Computed values

At the r²SCAN level, a F–vacancy defect pair (FO–VO) in α-quartz SiO2 (No. 154) (charge +1) (remark: such values missed their lab check; the frozen core may make Si's shifts 10 to 20% too large) shows a Si 2p XPS binding energy shift from the pristine host (initial-state approximation, one atom 0.8 Å away from the defect center) of 1.88 eV, a Si 2p XPS binding energy shift from the pristine host (initial-state approximation, one atom 2.2 Å away from the defect center) of 1.07 eV, a Si 2p XPS binding energy shift from the pristine host (initial-state approximation, one atom 2.8 Å away from the defect center) of 2.00 eV and a Si 2p XPS binding energy shift from the pristine host (initial-state approximation, one atom 3.6 Å away from the defect center) of 0.89 eV.

According to r²SCAN, a Sb–Se defect pair (SbSi–SeSi) in Si (charge +1) (remark: such values missed their lab check; one k-point can split like atoms by about 0.3 eV; the frozen core may make Si's shifts 10 to 20% too large) has a Si 2p binding-energy shift from the defect-free crystal in the initial-state approximation (average of 3 atoms 2.7 Å from the defect center) of 1.04 eV, a Si 2p binding-energy shift from the defect-free crystal in the initial-state approximation (average of 3 atoms 3.7 Å from the defect center) of 0.32 eV, a Si 2p binding-energy shift from the defect-free crystal in the initial-state approximation (average of 5 atoms 3.9 Å from the defect center) of 0.41 eV, a Si 2p binding-energy shift from the defect-free crystal in the initial-state approximation (average of 3 atoms 4.3 Å from the defect center) of 0.28 eV and a Si 2p binding-energy shift from the defect-free crystal in the initial-state approximation (average of 3 atoms 4.9 Å from the defect center) of 0.27 eV.

According to r²SCAN, a Cl–F defect pair (Cl_C–F_i) in 4H-SiC (4H polytype, charge 0, on the C site with 4 Si at 1.88 to 1.90 Å) (remark: such values missed their lab check; the frozen core may make Si's shifts 10 to 20% too large) has a Si 2p XPS binding energy shift from the pristine host (initial-state approximation, one atom 1.8 Å away from the defect center) of 1.13 eV, a Si 2p XPS binding energy shift from the pristine host (initial-state approximation, one atom 2.2 Å away from the defect center) of 0.90 eV, a Si 2p XPS binding energy shift from the pristine host (initial-state approximation, one atom 2.6 Å away from the defect center) of -0.63 eV, a Si 2p binding energy shift from the defect-free crystal in the initial-state approximation, for one atom 2.9 Å from the defect centre (lower value of 2 site types at this distance) of 0.17 eV, a Si 2p BE(defective) − BE(pristine), initial state only, single atom, higher-valued of 2 kinds of site at 2.9 Å from the defect centre of 0.30 eV and a Si 2p binding energy shift from the defect-free crystal in the initial-state approximation, for one atom 3.1 Å from the defect centre (lower value of 2 site types at this distance) of 0.04 eV.